Task: estimate the HSE result for a BaMgAu<sub>2</sub>Zn<sub>2</sub>(10-10) slab (P-3m1) (15.6 Å slab).
Answer: density of states within about 0.2 eV of the Fermi level 0.381 states/eV per atom

Q: What does DFT-LDA give for InGaTe (P3m1)?
A: The density of states within about 0.2 eV of the Fermi level is 0.317 states/eV per atom and the mean Fermi velocity is 7.963 10⁵ m/s.

Task: estimate the HSE result for a TiTa<sub>2</sub>Nb<sub>2</sub>(110) slab (C2/m) (8.7 Å slab).
Answer: density of states within about 0.2 eV of the Fermi level 0.922 states/eV per atom

Q: What does r2SCAN+rVV10 give for the (101) surface of Pt2Ni3Al5 (P4/mmm) (11.6 Å film)?
A: The density of states within about 0.2 eV of the Fermi level is 0.412 states/eV per atom.

Q: What does vdW-DF2 give for CuGeAsSe (R3m)?
A: The density of states within about 0.2 eV of the Fermi level is 0.157 states/eV per atom and the mean Fermi velocity is 3.996 10⁵ m/s.

Q: What does HSE give for IrAl<sub>6</sub>Si<sub>2</sub> (P-62m)?
A: The density of states within about 0.2 eV of the Fermi level is 0.158 states/eV per atom.

Q: What does HSE12+SOC give for the (110) surface of ZrIr2Zn (Fm-3m) (6.6 Å film) (remark: doubtful)?
A: The density of states within about 0.2 eV of the Fermi level is 0.362 states/eV per atom.

Q: What does HSE give for LaMn<sub>2</sub>GeSi (I4mm)?
A: The density of states within about 0.2 eV of the Fermi level is 0.443 states/eV per atom, the spin polarisation near the Fermi level is -39.74 % and the largest spin moment on one atom is 3.736 μB.